Calculated properties

Formula; Symmetry; Functional; Resistivity at 300 K of a square wire 8 nm wide [μΩ cm]
hexagonal Ti₄ZnInC₂; P-6m2, #187; DFT-PBEsol; 25.9
Hf3Zr3PdBi2; P-62m; DFT-PBEsol; 23.9
trigonal Mg₅In; P-3m1, #164; DFT-PBEsol; 14.4
hafnium tin carbide MAX phase; P6₃/mmc, #194; DFT-PBEsol; 24.8
tetragonal Be₄PbAs₃; P4/mmm, #123; DFT-PBEsol; 77.2
tetragonal Li₂Al₃Sn; P4/mmm, #123; DFT-PBEsol; 10.6
tetragonal LaNiN; P4₂/mmc, #131; DFT-PBEsol; 109.3